DFT results

formula  space group  functional  remark  energy of mixing from Tl2VF6 and Tl2VCl6 in the Fm-3m structure [meV/atom]
Tl2VCl3F3  Fmm2  SCAN+rVV10  doubtful: it includes the strain energy of another functional's geometry  -30.78